Calculated properties

Formula, Space group, Functional, Result
orthorhombic CsO6OsW, Imma, r2SCAN, energy above hull 0.0 meV/atom; cohesive energy 5.67 eV/atom; density 7.40 g/cm³; formation energy with spin-orbit coupling -1.910 eV/atom
LaVSi3, P63/mmc, r2SCAN, volume 18.3 Å³ per atom
SrNiSb, P63/mmc, r²SCAN+rVV10, bulk modulus 64 GPa
CaPt5Ge2, Immm, r2SCAN, elastic constant (C44) 52.3 GPa; elastic constant (C55) 93.1 GPa; elastic constant (C66) 55.6 GPa